compound & space group & case & theory & remark & calculated E_gap [eV] \\
\hline
Sc4AgZn2Al & R-3m & (10-10) face, 4.1 Å film & r²SCAN & - & 0.00 \\
Ca2LaSbO6 & P21/c & - & HISS+SOC & - & 6.28 \\
Ag3Cu7 & P4mm & (110) face, 7.7 Å film & r²SCAN & - & 0.00 \\
Ti8FeCoRh2 & I4/mmm & - & r²SCAN & - & 0.00 \\
InGaNAs & Cm & - & HSE12s & - & 0.00 \\
Y3Cu2 & Cmmm & (100) face, 6.6 Å film & GGA-PBEsol & - & 0.00 \\
GeSeTe & P3m1 & ultrathin sheet, 1 layer & rMS-RPBEl & - & 0.00 \\
EuCuGa3 & I4mm & - & HISS & not the ground state & 0.00 \\
Mg4HfZrPb2 & P4/mmm & - & DFT-LDA & - & 0.00 \\
MgLaPd2Ge2 & - & thin film exposing the (10-10) face, about 8 Å thick (on the ordered crystal's own axes) & PBEsol+DMFT & - & 0.00 \\
SrCaZr2O6 & I-42m & - & DFT-LDA & - & 3.74 \\
CsVCl6 & C2/m & (010) face, 6.9 Å film & WC & - & 0.97 \\
MgCdHgTe3 & Cm & (010) face, 9.2 Å film & HSEsol & - & 2.12 \\
MnCoPdAu6 & Cm & - & HSE & - & 0.00 \\
Nb3Pd2 & I4/mmm & - & r²SCAN+SOC & - & 0.00 \\
MnFe2PtNi2 & P4mm & - & HSE & not the ground state & 0.00 \\